Computed values

Within r2SCAN, Os on Si's site in IrSi in Pnma is found to have a net Bader charge of osmium of 0.28 e, a magnetic moment on the Os atom of 0 μB, a relaxation volume ΔV_rel of 5.8 Å^3, a minimum Os-Ir distance of 2.45 Å and a minimum Os-Si distance of 2.75 Å.